Crystal, Symmetry, System, Functional, E_form [eV]
orthorhombic YSc3InN5, Imm2, "neutral scandium vacancy (site 2 of 3), supercell size: 30 atoms, reference: pure elements", PBEsol, 9.44